Calculated properties

At the transition-state theory on optB88-vdW//r2SCAN+rVV10 (no better than guessing on published processes) level, the initial uptake of MoOCl4 after the inhibitor bis(dimethylamino)dimethylsilane (100 Pa; a full layer wherever it stays) on pair of bare Mo(110) and, as its reference, amorphous SiO2 with 4.1 OH/nm² (precursor pressure of 10 Pa) (remark: r2SCAN+rVV10 missed its lab check on sticking probabilities; first steps on ideal surfaces, not a film's selectivity; one patch of a glass that a learned potential made; the slab has a lower form; this approach missed its lab check on selectivity; uptake on Mo(110) is rough) shows an orders of magnitude by which uptake on Mo(110) is faster than on SiO2 at 250 °C of 7.9.